DFT results

Task: estimate the r2SCAN with HSE06 band edges result for the Ba_Ga defect in cubic ordered Ga0.875Al0.125As in F-43m, #216 (site 24g of an ordered alloy, 4 As neighbours, ⟨d⟩ = 2.46 Å) (remark: such peaks were too low in GaN; this method missed its lab check on levels).
Answer: luminescence peak if a centre of charge 0 captures an electron radiatively 0.44 eV

Q: What does r2SCAN+rVV10 with HSE06 band edges + a polaron self-interaction correction give for K on Zn's site in MgZnSe2 in P-4m2 (an ordered alloy) (remark: such peaks were too low in GaN; this method missed its lab check on levels)?
A: The luminescence peak if a centre of charge 0 captures an electron radiatively is 1.62 eV.